α-cristobalite SiO2(101) slab terminated by 4.9 single Si–OH groups per nm² of surface, etch step (*NH)SiF2(CH3) + HF(g) → *NH2 + SiF3(CH3)(g) (HF breaking the last Si-N back bond), supercell cross-section 1.63 nm² by r²SCAN+rVV10 (remark: this method missed its lab check on barriers) -> activation barrier (from the adsorbed state) 0.47 eV, transition-state energy (relative to the separated reactants) -0.03 eV, reverse barrier (from the adsorbed products) 0.99 eV, overall barrier (largest rise from any state to a later one, desorption included) 0.49 eV
amorphous Ga-Zn oxide (Ga:Zn = 5:1), O atom (neighbours Ga at 1.83 Å (which has 4 O), Ga at 1.86 Å (4 O), Ga at 1.99 Å (5 O); 2.38 Å from the defect) at an O vacancy holding one H (charge +1; as H on metal; the missing O was bonded to 3 Ga; nearest metals Ga at 1.7 Å, Ga at 2.3 Å, Ga at 2.5 Å, Ga at 2.9 Å and Ga at 3.3 Å) by LAK ΔSCF on r²SCAN geometries (remark: not checked against measurements; a learned potential made the glass; without the cell's charged background, about 0.2 eV higher per unit of positive charge) -> core-level O 1s binding-energy shift (relative to its element's mean in the defect-free film) 0.30 eV
bare Si(111), with adatoms and rest atoms (2×2), etch step SF6(g) → 2 F (each on 1 Si) + SF4 (near the surface, with no covalent bond to it), with the surface's Si-Si parted (SF6 breaking its S-F bond), 1.54 nm² cell by rev-vdW-DF2//r²SCAN+rVV10 (remark: not checked against measurements) -> adsorption energy before reaction (negative if bound) -0.24 eV, reaction energy (from the separated reactants to the product) -4.48 eV
the aqueous oxidation of the Si-C bond of Si(OSiH3)(OH)2-CH3 (a cluster model of a low-k organosilicate) by H2O2 with F⁻, 3 further explicit waters, etchant at 1 mol/L, its parts already together, multistep oxidation by PBE0-D3(BJ)/SMD//B3LYP-D4 (remark: this method missed its lab check) -> Gibbs energy of the reactant complex relative to the separated reactants (25 °C) 3.0 kJ/mol, Gibbs energy of the first transition state relative to the separated reactants (Si-O forms and H transfer, 25 °C) 77.8 kJ/mol, Gibbs energy of the intermediate relative to the separated reactants (adduct, 25 °C) 67.1 kJ/mol, Gibbs energy of the second transition state relative to the separated reactants (C-O forms, Si-C breaks, O-O breaks and 2 H transfers, 25 °C) 142.2 kJ/mol, Gibbs energy of the product complex relative to the separated reactants (25 °C) -329.0 kJ/mol